Compound & Space group & System & Theory & Remark & Result & experiment \\
\hline
rock-salt WN & - & - & r2SCAN & - & density of electronic states g(E) within roughly 0.2 eV on either side of the Fermi level 0.647 states/eV per atom; mean magnitude of the group velocity on the Fermi surface 8.204 10⁵ m/s; energy relative to wurtzite 447.5 meV/atom & - \\
GeGa₂Te₄ & R3̄m & +1.5% uniaxial strain parallel to [0001] & r2SCAN+rVV10 & - & density of electronic states g(E) within roughly 0.2 eV on either side of the Fermi level 0.337 states/eV per atom & - \\
AgCuAl₄ & P4/mmm & - & PBEsol & - & density of electronic states g(E) within roughly 0.2 eV on either side of the Fermi level 0.306 states/eV per atom & - \\
Ni2AsBr & P-6m2 & - & PBEsol & - & density of electronic states g(E) within roughly 0.2 eV on either side of the Fermi level 0.693 states/eV per atom; mean magnitude of the group velocity on the Fermi surface 3.341 10⁵ m/s & - \\
Ti₂Al₃ & R3̄m & with the lattice vectors of Co₂Al₃ & LAK & - & density of electronic states g(E) within roughly 0.2 eV on either side of the Fermi level 0.852 states/eV per atom & - \\
ZrSnSe2Te2 & - & sheet, +4.8% uniaxial strain along a shortest lattice vector & PBE & - & density of electronic states g(E) within roughly 0.2 eV on either side of the Fermi level 0.330 states/eV per atom & - \\
CrMoC₂ & R3̄m & - & PBE & - & density of electronic states g(E) within roughly 0.2 eV on either side of the Fermi level 0.505 states/eV per atom; mean magnitude of the group velocity on the Fermi surface 3.718 10⁵ m/s; DOS spin polarization near E_F 30.11 %; largest single-site spin moment (m_max) 1.845 Bohr magnetons & - \\
TiWNS & P-6m2 & - & PBEsol & - & density of electronic states g(E) within roughly 0.2 eV on either side of the Fermi level 0.561 states/eV per atom & - \\
Ti2MoIrSi4 & Pm & -1.5% biaxial strain in the (001) plane & PBE & doubtful: the average over energy may be far from the value at the Fermi level itself, and can even change the other way & density of electronic states g(E) within roughly 0.2 eV on either side of the Fermi level 0.506 states/eV per atom & - \\
Ni₃Fe & I4/mmm & +1.2% isotropic strain within the (001) plane & PBEsol & - & density of electronic states g(E) within roughly 0.2 eV on either side of the Fermi level 0.994 states/eV per atom; mean magnitude of the group velocity on the Fermi surface 2.410 10⁵ m/s; DOS spin polarization near E_F -67.26 %; largest single-site spin moment (m_max) 2.754 Bohr magnetons; energy relative to the unstrained structure 2.425 meV/atom; average in-plane normal stress (+ tensile, − compressive) 3.048 GPa & unstrained Fe0.25Ni0.75 (Pm-3m): ordered moment 3.1 μB (single crystal, for Fe, 300 K, atomically ordered, neutron scattering) \\
LiZn3 & I4/mmm & on the lattice of LiCu3 & PBE & - & density of electronic states g(E) within roughly 0.2 eV on either side of the Fermi level 0.233 states/eV per atom; mean magnitude of the group velocity on the Fermi surface 11.28 10⁵ m/s & - \\
TiMoSe2Te2 & P-6m2 & - & LAK & - & density of electronic states g(E) within roughly 0.2 eV on either side of the Fermi level 0.393 states/eV per atom & - \\
W2Mo3 & C2/m & - & LDA & - & density of electronic states g(E) within roughly 0.2 eV on either side of the Fermi level 0.584 states/eV per atom & - \\
Ni₄Pt₂Si₃ & Amm2 & - & r2SCAN & - & density of electronic states g(E) within roughly 0.2 eV on either side of the Fermi level 0.222 states/eV per atom & - \\
ZrN & Fm3̄m & with the lattice vectors of TiN & LDA & - & density of electronic states g(E) within roughly 0.2 eV on either side of the Fermi level 0.244 states/eV per atom; mean magnitude of the group velocity on the Fermi surface 12.79 10⁵ m/s & - \\
FePdNiPt & P4/mmm & - & PBEsol & doubtful: the average over energy may be far from the value at the Fermi level itself, and can even change the other way & density of electronic states g(E) within roughly 0.2 eV on either side of the Fermi level 0.942 states/eV per atom & - \\
TiGeSi & Fdd2 & - & r2SCAN & - & density of electronic states g(E) within roughly 0.2 eV on either side of the Fermi level 0.344 states/eV per atom & - \\
KVSe₂ & R3m & - & rSCAN & - & density of electronic states g(E) within roughly 0.2 eV on either side of the Fermi level 0.983 states/eV per atom; mean magnitude of the group velocity on the Fermi surface 0.980 10⁵ m/s; DOS spin polarization near E_F 100 %; largest single-site spin moment (m_max) 1.961 Bohr magnetons & - \\
FeSe & - & 2D form, uniaxial ε = -1% along the shortest lattice translation & PW91 & doubtful & density of electronic states g(E) within roughly 0.2 eV on either side of the Fermi level 0.720 states/eV per atom & - \\
HfNbN₂ & P3m1 & - & PW91 & - & density of electronic states g(E) within roughly 0.2 eV on either side of the Fermi level 0.678 states/eV per atom; mean magnitude of the group velocity on the Fermi surface 2.806 10⁵ m/s & - \\
WNb₆ & Fmmm & +2.4% strain along [100], no Poisson relaxation & PBE & - & density of electronic states g(E) within roughly 0.2 eV on either side of the Fermi level 1.185 states/eV per atom & - \\
Pt₃SeS₅ & P3m1 & +3% isotropic strain within the (0001) plane & rev-vdW-DF2 & doubtful & density of electronic states g(E) within roughly 0.2 eV on either side of the Fermi level 0.120 states/eV per atom & - \\
Ti & Fm3̄m & +1.5% isotropic strain within the (110) plane & PBE & - & density of electronic states g(E) within roughly 0.2 eV on either side of the Fermi level 1.756 states/eV per atom; mean magnitude of the group velocity on the Fermi surface 3.297 10⁵ m/s; energy relative to the unstrained structure 3.028 meV/atom; average in-plane normal stress (+ tensile, − compressive) 2.652 GPa & - \\
AuIn₄ & Ccce & +1% isotropic strain within the (010) plane & r2SCAN & - & density of electronic states g(E) within roughly 0.2 eV on either side of the Fermi level 0.373 states/eV per atom; average in-plane normal stress (+ tensile, − compressive) 0.616 GPa & - \\
GdYN₂ & P4/mmm & - & WC & - & density of electronic states g(E) within roughly 0.2 eV on either side of the Fermi level 0.034 states/eV per atom; DOS spin polarization near E_F 65.24 %; largest single-site spin moment (m_max) 7.054 Bohr magnetons & - \\
GaSnTe₂ & P4/mmm & - & LDA & - & density of electronic states g(E) within roughly 0.2 eV on either side of the Fermi level 0.551 states/eV per atom; mean magnitude of the group velocity on the Fermi surface 5.629 10⁵ m/s & - \\
V₂RuFe & P4/mmm & - & RPBE & - & density of electronic states g(E) within roughly 0.2 eV on either side of the Fermi level 1.159 states/eV per atom; mean magnitude of the group velocity on the Fermi surface 2.305 10⁵ m/s; DOS spin polarization near E_F 40.71 %; largest single-site spin moment (m_max) 1.439 Bohr magnetons & - \\
Pt₃S₂Se₄ & P3̄m1 & -1.5% uniaxial strain parallel to [112̄0] & PBE+D3(BJ) & doubtful & density of electronic states g(E) within roughly 0.2 eV on either side of the Fermi level 0.175 states/eV per atom & - \\
AgZnSi & P6̄m2 & - & optB88-vdW & - & density of electronic states g(E) within roughly 0.2 eV on either side of the Fermi level 0.232 states/eV per atom & - \\
TiHfCN & P4/mmm & - & r2SCAN & - & density of electronic states g(E) within roughly 0.2 eV on either side of the Fermi level 0.277 states/eV per atom; mean magnitude of the group velocity on the Fermi surface 7.085 10⁵ m/s & - \\
NbVC & P3m1 & +4.5% biaxial strain in (112̄0), no Poisson relaxation & PBE & - & density of electronic states g(E) within roughly 0.2 eV on either side of the Fermi level 0.579 states/eV per atom & - \\
AuInTeSe & R3m & - & revPBE & - & density of electronic states g(E) within roughly 0.2 eV on either side of the Fermi level 0.623 states/eV per atom; mean magnitude of the group velocity on the Fermi surface 5.788 10⁵ m/s & - \\